formula, case, method, remark, result
interstitial O atom in the vicinity of the a-HfO2/a-InGaZnO4 interface, "position 0.0 Å into a-HfO2 from interface 1, 2 O nearest neighbours at charge +2, 1 Ga + 1 Hf + 1 Zn nearest neighbours at charge -2", HISS, one site in one model; includes a wider rearrangement of the stack; the defect moves or rebonds away from this site; the same calculation in HSE06 missed its lab check, effective correlation energy U (charge 0) 2.36 eV
lone W adatom at a step of Rh(100) whose edge runs along a close-packed row, -, r²SCAN+rVV10, "this method missed its lab check on barriers; the adatom is metastable, as it's lower once it enters or rearranges the surface; the program warned about an electronic state; the slab's magnetism may be an artefact", "hopping barrier on the upper terrace 1.697 eV; hopping barrier along the step's foot 1.060 eV; barrier for descending the step by a hop, from its upper edge 2.154 eV; Ehrlich-Schwoebel barrier by a hop (descent saddle less terrace saddle) 0.851 eV; barrier for descending the step by exchange, from its upper edge 0.376 eV; Ehrlich-Schwoebel barrier by exchange (descent saddle less terrace saddle) -0.927 eV"
reaction of adsorbed Ir(CH2CHCH2)3 with adsorbed O to give adsorbed Ir(CH2CHCH2)2(CH2CCH2) and adsorbed OH on Ir(111) pre-covered with 7.4 O atoms per nm², 1.61 nm² of surface per periodic cell, harmonic transition-state theory on RPBE//rev-vdW-DF2, "the barrier may be too low, as DFT didn't follow the whole path; may be too fast, as any rise to the separated fragments isn't counted", "log10 of the forward rate constant in s⁻¹ (200 °C, per site at unit coverages) 2.7; log10 of the forward rate constant in s⁻¹ (300 °C, per site at unit coverages) 4.4; log10 of the forward rate constant in s⁻¹ (400 °C, per site at unit coverages) 5.6"
initially clean Ru(0001) with 4.0 O atoms added per nm², "recoil ejection of Ru from the surface, kick along the outward normal to Ru, 9 Ru-Ru and 1 Ru-O bonds to the surface, 1.13 Å below the highest atom, 0.76 nm² cell at 0 K", r²SCAN molecular dynamics, "this method missed its lab check on differences between elements' cohesive energies; it probably has to squeeze past another atom; from the kinematics of one elastic head-on hit from behind, so not a sputtering threshold", minimum He ion energy to give the threshold recoil 63.9 eV; minimum Ne ion energy to give the threshold recoil 16.9 eV; minimum Ar ion energy to give the threshold recoil 11.5 eV; minimum Kr ion energy to give the threshold recoil 9.44 eV; minimum Xe ion energy to give the threshold recoil 9.52 eV; minimum electron energy to give the threshold recoil 327 keV